Simulation summary

TaCoNiSi3 (space group R3m), Co-site Mn, 1/4 substitution | optB88-vdW (remark: doubtful: it includes the strain energy of another functional's geometry) | substitution energy E_sub: 0.6 eV
Mg2Pb5S4Se3 (space group Cm), Se-site P (site 2 of 3), 1/9 substitution | DFT-LDA (remark: doubtful: it includes the strain energy of another functional's geometry) | substitution energy E_sub: 2.1 eV
Sc4Ir2PdZn (space group R-3m), Ag substituting for Zn, 1 in 4 | PET-OMAD-S (machine-learned potential) | substitution energy E_sub: 0.3 eV
stannite Cu2CdSnTe4, Cu-site Mg, 1/8 substitution | PET-OMat-S (machine-learned potential) | substitution energy E_sub: -1.1 eV
manganese aluminum (MnAl) (space group Pm-3m), Al-site Re, 1/16 substitution | r²SCAN+rVV10 | substitution energy E_sub: 0.6 eV
MgTi2Sn (space group P4/mmm), Mg-site Pb, 1/8 substitution | r2SCAN meta-GGA | substitution energy E_sub: 0.3 eV
zinc cobaltite (ZnCo2O4) (space group I41/amd), Co-site Ni, 1/8 substitution | DFT (PBEsol) | substitution energy E_sub: 0.9 eV
CrIr2Rh (space group Ama2), Rh-site Pd, 1/8 substitution | r2SCAN meta-GGA | substitution energy E_sub: 0.5 eV
Ti6Rh7Al16 (space group Fm-3m), Al-site Cd (9-fold site), 1/16 substitution | LAK (remark: doubtful: it includes the strain energy of another functional's geometry) | substitution energy E_sub: 2.5 eV
Zr5RuSb3 (space group P63/mcm), Sb-site Si, 1/12 substitution | HSE06 hybrid DFT | substitution energy E_sub: -0.1 eV
1T-platinum disulfide (space group P-3m1), Pt-site Ta, 1/9 substitution | HSE06 hybrid DFT (remark: doubtful: it includes the strain energy of another functional's geometry) | substitution energy E_sub: -1.1 eV
Hf2NiAl3 (space group P63/mmc), Hf-site Zr, 1/12 substitution | r2SCAN meta-GGA | substitution energy E_sub: -0.1 eV
Mg2Cd2S3Te (space group P3m1), Te-site Sb, 1/4 substitution | vdW-DF-cx (remark: doubtful: it includes the strain energy of another functional's geometry) | substitution energy E_sub: 1.2 eV
chalcopyrite-type CuPN2, P-site In, 1/8 substitution | DFT (PBEsol) | substitution energy E_sub: 3.4 eV
ZrMoN2 (space group P-6m2), N-site P (next to 3 Mo and 2 Zr), 1/16 substitution | r2SCAN meta-GGA | substitution energy E_sub: 1.3 eV
rh-indium oxide, In-site Lu, 1/12 substitution | DFT (PBEsol) | substitution energy E_sub: -4.7 eV